Computed values

Crystal  Symmetry  Functional  Result
Al2GaP3  I-4m2, No. 119  PBEsol  elastic constant C33 129.8 GPa; elastic constant C44 61.53 GPa
Mg2SrN2  P4mm, No. 99  TPSS  calculated E_gap 1.3 eV
BiKO2  R-3m, No. 166  HSE06@PBE  calculated direct band gap 2.886 eV
NiRu2  P4/nmm, No. 129  MACE-MPA-0 (machine-learned potential)  softest optical mode frequency at q = 0 (negative if unstable) 97.81 cm⁻¹